DFT results

| Crystal | System | Functional | Work function [eV] |
|---|---|---|---|
| TaS2 | sheet, two layers, parallel, S over a deeper S | DFT (LDA) | 5.3 |
| niobium(IV) sulfide (NbS2) | freestanding sheet, two layers, parallel, S over S | DFT (LDA) | 6.3 |